Calculations on a C atom (in CH3; bonded to 3 H, and to Si of the surface) of reacted GaMe3 (split into C2H6Ga (on O) and CH3 (on Si)) on amorphous SiO₂ with 4.1 Si-CH₃ groups/nm² (adsorbed at a surface density of 0.69 × 10¹⁴ per cm²) with PBEsol ΔSCF on r2SCAN+rVV10 geometries (remark: its lab check passed, but had no case like this; one small patch, and a learned potential made the glass; other products may be lower) yield a core-level C 1s binding energy (from the vacuum level of the adsorbate-free surface, calibrated to one measured line) of 289.27 eV.

With HSE06 ΔSCF on r2SCAN+rVV10 geometries, we obtain for a C atom (in C4F5; bonded to 2 F and C; 2.6 Å above the adsorbate-free surface's top heavy atom) of reacted hexafluorobutadiene (split into C4F5 (on Si) and F (on Si)) on Si(100)-(2×1), with one H on each dimer atom (coverage 0.85 per nm²) (remark: its lab check passed, but had no case like this; other products may be lower; less sure, as electrons probably drifted into a level that the hole pulls down) a core-level C 1s binding energy (from the vacuum level of the adsorbate-free surface, calibrated to one measured line) of 293.87 eV.

Calculations on a C atom (bonded to O and 2 C; one of 2 alike) of intact adsorbed acetylacetone (enol) on amorphous Al₂O₃ bearing 7.2 OH groups per square nanometer (adsorbed at a surface density of 0.90 × 10¹⁴ per cm²) with HSE06 ΔSCF on r2SCAN+rVV10 geometries (remark: one small patch, and a learned potential made the glass; the surface is metastable, as it has a lower form; less sure, as electrons probably drifted into a level that the hole pulls down) yield a core-level C 1s binding energy (from the vacuum level of the adsorbate-free surface, calibrated to one measured line) of 293.35 eV.

With PBEsol ΔSCF on r2SCAN+rVV10 geometries, we obtain for a C atom (bonded to 3 H and N, and to Ru of the surface; one of 2 alike) of intact adsorbed Ta(NMe2)5 on bare Ru(0001) (coverage 0.99 per nm²) (remark: its lab check passed, but had no case like this; at best metastable, as a reacted form is lower) a core-level C 1s binding energy (from the Fermi level, calibrated to one measured line) of 285.10 eV.

Calculations on a C atom (bonded to H, 2 C and Ru; one of 5 alike) of intact adsorbed RuCpEt(CO)2 on bare Mo(110) (coverage 0.89 per nm²) with r2SCAN ΔSCF on r2SCAN+rVV10 geometries (remark: its lab check passed, but had no case like this) yield a core-level C 1s binding energy (from the Fermi level, calibrated to one measured line) of 284.78 eV.

With PBEsol ΔSCF on r2SCAN+rVV10 geometries, we obtain for a C atom (bonded to H and 2 C; one of 4 alike) of intact adsorbed benzotriazole on hydroxylated monoclinic HfO₂ (1̄11) facet with 2.3 terminal OH and 2.3 μ-OH groups per nm² (adsorbed at a surface density of 0.76 × 10¹⁴ per cm²) (remark: its lab check passed, but had no case like this) a core-level C 1s binding energy (from the vacuum level of the adsorbate-free surface, calibrated to one measured line) of 290.41 eV.

Calculations on a C atom (in CH3; bonded to 3 H, and to Si of the surface) of reacted AlHMe2 (split into CH4Al (on Ni and Si) and CH3 (on Si)) on clean NiSi(010) (Pnma setting, b the shortest axis) (adsorbed at a surface density of 0.89 × 10¹⁴ per cm²) with PBEsol ΔSCF on r2SCAN+rVV10 geometries (remark: its lab check passed, but had no case like this; the thin slab distorts; the surface is metastable, as it has a lower form; other products may be lower) yield a core-level C 1s binding energy (from the Fermi level, calibrated to one measured line) of 283.57 eV.

With r2SCAN ΔSCF on r2SCAN+rVV10 geometries, we obtain for a C atom (in C4H12NSi; bonded to 3 H and Si; one of 2 alike) of reacted SiMe3(NMe2) (split into C4H12NSi (on Ir and O) and CH3 (on O)) on (2×2)-O_fcc/Ir(111) at θ_O = 0.25 (adsorbed at a surface density of 0.98 × 10¹⁴ per cm²) (remark: its lab check passed, but had no case like this; other products may be lower; the hole is probably overscreened in this small cell) a core-level C 1s binding energy (from the Fermi level, calibrated to one measured line) of 284.18 eV.